crystal, symmetry, system, method, remark, result
C₂H₆ClCuN₇, P2₁/c, "Va_H[0], 4e (0.4, 0.7, 0.93), H-rich environment", r²SCAN+rVV10, -, unrelaxed defect formation energy 2.45 eV; ΔM_tot 1 μ_B
alpha-alumina, R3̄c, Si_Al–Zr_Al pair, r²SCAN, some electrons of Si_Al–Zr_Al(-3) may be the host's own; some electrons of Si_Al(-2) may be the host's own, pairing energy (positive means attraction) for Si_Al[2−] + Zr_Al[−] → (Si_Al-Zr_Al)[3−] 1.81 eV